Computed values

- amorphous SiO2 surface with an OH density of 4.1 nm⁻², MoCl5 adsorbed on a full inhibitor layer of trimethoxy(phenyl)silane (bound by SiPh(OMe)3 + H* → SiC8H11O2* + CH4O; 2.1 per nm²), less one molecule per cell,, cell footprint 1.45 nm², gas pressure set to 10 Pa: transition-state theory on r²SCAN+rVV10 (remark: not checked against measurements; one patch of a glass that a learned potential made; the reference layer relaxed to a lower form; the slab has a lower form; with estimated vibrations) log₁₀ of the equilibrium fractional surface coverage of the undissociated molecule at 400 °C, reactions excluded -4.8
- monoclinic ZrO2, hydrogen interstitial (H_i), minimum-energy geometry along the jump path: DFT (r2SCAN) (remark: a rival form or path lies close; not checked against measurements) lowest eigenvalue of the elastic dipole tensor in charge state +1, with the Fermi level at the VBM (positive for lattice expansion) -2.4 eV, second-largest principal value of the elastic dipole tensor Pij at q = +1 with the Fermi level at the valence band edge (positive sign for expansion) 0.2 eV, maximum eigenvalue of the elastic dipole tensor Pij for q = +1 and EF = E_VBM (positive = expansive) 5.1 eV
- low-density amorphous InGaZnO4 (5.24 g/cm³), Ga atom (neighbours O at 1.81, 1.83, 1.84 and 1.90 Å; nearest metal Zn at 2.74 Å), quenched structure 4, no defects: DFT (r2SCAN) (remark: not checked against measurements; a learned potential made the glass) Ga 1s binding energy shift without final-state effects, relative to the Ga average in the defect-free film -0.31 eV
- dissociation of adsorbed CH3C(C)CHC(C)CH into adsorbed CH3C(C)CHC(C)C and H on Ru(0001): rev-vdW-DF2 dTS(C-H), breaking bond 1.66 Å, modulus of the imaginary harmonic frequency of the transition structure on a rigid slab 837 1/cm, net QTAIM charge on the adsorbate in the transition state -1.44 e, ZPE correction to Ea,fwd -0.14 eV